First-principles data

ScAgO2 in P63/mmc (+0.5% biaxial strain in the (0001) plane) was studied in PBEsol, where its hole mass (harmonic mean over directions) equals 1.578 m_e, its energy relative to the unstrained cell equals 0.371 meV/atom and its mean in-plane stress, positive in tension equals 1.158 GPa.
tetragonal ordered W2Si0.25Ge0.75 in P422, no. 89 was studied in HSE06, where its elastic constant C33 equals 407.1 GPa, its elastic constant C44 equals 128.3 GPa, its Poisson's ratio (Hill average) equals 0.350, its longitudinal speed of sound in a polycrystal equals 5.072 km/s, its transverse speed of sound in a polycrystal equals 2.439 km/s and its elastic Debye temperature equals 331.4 K.